{"compound": "amorphous Ta2O5 surface bearing 4.7 OH groups per nm²", "system": "reaction Ru(tmm)(CO)3 → Ru(tmm)(CO)2* + CO (Ru(tmm)(CO)3 = tricarbonyl(trimethylenemethane)ruthenium) at a full inhibitor layer of acetic acid (bound by AcOH + OH* → C2H3O2* + H2O; 3.9 per nm²), less one molecule per cell,, 1.27 nm² cell, gas at 10 Pa", "method": "transition-state theory on ωB97M-V//r²SCAN+rVV10", "remark": "not checked against measurements; from a constrained structure, not a true saddle; one patch of a glass that a learned potential made; other bonds change too; the slab has a lower form; with estimated vibrations", "log10 of the site-normalised net rate (s⁻¹) at 150 °C, parallel reactions not considered": -9.4, "log10 of the site-normalised net rate (s⁻¹) at 250 °C, parallel reactions not considered": -7.6, "log10 of the site-normalised net rate (s⁻¹) at 350 °C, parallel reactions not considered": -6.5}
{"compound": "amorphous multicomponent oxide with In, Ga and Zn cations in a mole ratio of 5:1:3", "system": "In atom (bonded to 5 O; 2.80 Å from the defect) at interstitial H (charge -1; as a hydroxyl; nearest metals Zn at 2.4 Å, Ga at 2.5 Å, In at 2.6 Å, In at 2.7 Å and In at 2.8 Å)", "method": "HSE06 on r²SCAN geometries", "remark": "such values missed their lab check, which had only other elements; a learned potential made the glass; metals trap two of the electrons, and in HSE06 such forms are almost never as stable as charge +1; the sign means little, as η is near 1", "¹¹⁵In quadrupole coupling C_Q (eQV_zz/h) [MHz]": 40}